DFT results

HSE06 predicts that the (0001) facet of Ni3PtCo3 (P63/m) (10.2 Å thick film) has a density of states within about 0.2 eV of the Fermi energy of 0.261 states/eV per atom, a near-EF spin polarization of -13.11 % and a largest local magnetic moment (spin contribution) of 2.357 μ_B.
HSE06 predicts that SrLi2Na2P2 (R-3m) has a volume per atom of 20.8 Å³/atom.
r²SCAN gives a neutral K vacancy (site 2 of 2) in K4RuN6O12 (R-3) (46-atom cell, from the pure elements) a ΔEf of 4.73 eV.
PET-OMat-S (machine-learned potential) predicts that CdNa6Ge2 (C2/m) has a Voigt–Reuss–Hill shear modulus of 9.96 GPa, a VRH Young's modulus of 25.08 GPa, a Poisson's ratio (Voigt–Reuss–Hill average) of 0.259, a longitudinal wave velocity of the polycrystalline aggregate of 3.378 km/s, a speed of sound (shear waves, polycrystal) of 1.926 km/s and a Debye temperature ΘD from the average sound velocity of 211.9 K.
HSE06 predicts that PbF3 (Fm-3m) has an enthalpy of formation of -2.18 eV/atom.
PBEsol predicts that a neutral Ni-on-Cu antisite in NiAgCu2 (P4/mmm) (32-atom cell, from the pure elements) has a ΔEf of 0.25 eV.
optB88-vdW predicts that Au substituting for Pd in SrPdIn4 (P21/m) (1 in 4) (remark: doubtful: it includes the strain energy of another functional's geometry) has an energy of substitution of 0.41 eV.
PBEsol predicts that Ta4Pt4AlIn3 (P-43m) (remark: doubtful) has an ε(0) of 28.0.